DFT results

Compound	Space group	Case	Functional	Remark	Result	measured
In3GaAl2N6	P3m1, No. 156	-	HSE06	-	V/N 13.0 Å^3/atom	-
La2NiCuC	P4/mmm, No. 123	on the lattice of La2NiZnC	r2SCAN	-	mean distance to the closest neighbouring atom 2.455 Å; average Cu-site bond length (22 nearest neighbors) 3.742 Å	-
BaPd3Au2	P6/mmm, No. 191	-	PBEsol	-	lowest ω_opt(Γ) (< 0 if imaginary) 39.76 cm^-1; phonon-limited in-plane resistivity ρab at 300 K 31.64 μΩ cm; phonon resistivity ρph parallel to c at T = 300 K 11.87 μΩ cm; electronic MFP λe (T = 300 K) 12.08 nm	-
Y2CrN	R-3m, No. 166	-	rSCAN	-	enthalpy of formation -0.70 eV/atom	-
PtS	P42/m, No. 84	-	PET-MAD-S 1.6 (machine-learned potential)	-	lowest ω_opt(Γ) (< 0 if imaginary) 84.54 cm^-1	-
LaCu2Zn2	I4/mmm	+3% biaxial strain in the (110) plane	r2SCAN	-	electronic DOS in a window of about ±0.2 eV centered on the Fermi energy 0.581 states/eV per atom; strain energy 2.967 meV/atom; avg. in-plane stress (+ = tension) 1.261 GPa	-
MoCo4Rh2Ga	P4/mmm, No. 123	-	PBEsol	-	enthalpy of formation -0.14 eV/atom	-
MnFe2Ni	I4/mmm	-	MEAM (force field)	-	C44 71.96 GPa; Poisson's ratio (Hill) 0.363; longitudinal wave velocity of the polycrystalline aggregate 5.278 km s⁻¹; vt (polycrystal) 2.449 km s⁻¹; Debye temperature ΘD from the average sound velocity 360.5 K	-
PrCrO3	R-3c, No. 167	-	PBEsol	-	theoretical density 7.155 g cm⁻³; mean distance to the closest neighbouring atom 2.030 Å; lattice parameter a 5.469 Å; lattice parameter c 12.95 Å; average Pr-site bond length (3 nearest neighbors) 2.329 Å	PrCrO3 (perovskite, Pnma): density = 6.949 g/cm³ (from unit-cell volume)
Ba3Sr3S2Se4	C2, No. 5	-	HSE12	-	calculated lowest direct bandgap 3.586 eV	-
Cs2CdH4	I4/mmm, No. 139	-	PBEsol	-	effective mass of electrons 0.33 m0	-
MoNb4N5	P-6m2, No. 187	-	PBEsol	without LO-TO splitting	highest optical phonon frequency at Γ 613 cm^-1	-
LiSrP	P-6m2, No. 187	-	PBEsol on HSE06 bands+SOC	-	direction-averaged μe at 300 K 24.78 cm2/V·s; μe,ab (300 K) 22.26 cm2/V·s; electron mobility (∥ c, 300 K) 29.83 cm2/V·s; μh (300 K, directional average) 34.30 cm2/V·s; hole mobility perpendicular to the c axis at 300 K 43.16 cm2/V·s; c-axis hole mobility at 300 K 16.58 cm2/V·s	-
InGa3AsSb3	R3m	-3% biaxial strain in the (0001) plane	HSE06	-	calculated band gap 0.00 eV	-
MoSnS3Se	C2/m, No. 12	on the lattice of ZrSnS3Se	HSE06	-	calculated band gap 0.00 eV	-
K2HgSnSe4	I-42m, No. 121	-	HSE06	-	calculated lowest direct bandgap 2.387 eV	-
Y4Te3Se3S	C2, No. 5	-	PBEsol	-	V/N 28.2 Å^3/atom	-
Mg2CdO3	P-3m1, No. 164	-	vdW-DF3-opt1	-	V/N 10.6 Å^3/atom	-
HfSn3S3Se5	P3m1, No. 156	-	HSE06+D3(BJ)	-	calculated lowest direct bandgap 1.524 eV	-
CsSrSb2As2	Pm, No. 6	-	WC	-	calculated band gap 0.00 eV	-
CoAl2	Fm-3m, No. 225	on the lattice of PtAl2	HSE06	-	calculated band gap 0.00 eV	-
Ba2MgSeO6	Fm-3m, No. 225	-	RPA@r2SCAN	doubtful: it includes the strain energy of another functional's geometry	enthalpy of formation -2.31 eV/atom	-
ordered MgSe0.5Te0.5	P3m1, No. 156	-	MACE-MPA-0+D3(BJ) (machine-learned potential)	-	V/N 29.5 Å^3/atom	-
SrThBr6	R-3, No. 148	-	HSE06	-	enthalpy of formation -2.12 eV/atom	-